Simulation summary

With r²SCAN+rVV10, we obtain for the reaction La-O + HF → La-F + H-O of one molecule with one La-O bond in La2Hf2O7 in the amorphous state (reaction at one typical 2.4 Å bond, where the attacked La has 7 O ligands and the departing O binds 1 Hf and 2 La at 100° and 106° to that bond) (remark: a learned potential made the glass; other bonds change too; the molecule falls apart with no barrier; the attacked bond doesn't fully break) a zero-point correction to the reaction energy (from the free gas and the empty glass) of 0.08 eV.
With r²SCAN+rVV10, we obtain for the reaction Al-O + HCl → Al-Cl + H-O of one molecule with one Al-O bond in HfAl2O5 in the amorphous state (single reaction site chosen for low E_TS and low E_product, 1.8 Å bond, first shell of attacked Al: 4 O, of leaving O: 3 Al, θ at O = 120° and 131° relative to the bond) (remark: a learned potential made the glass; other bonds change too; the molecule falls apart with no barrier; includes a lasting rearrangement of the glass) a zero-point correction to the reaction energy (from the free gas and the empty glass) of 0.17 eV.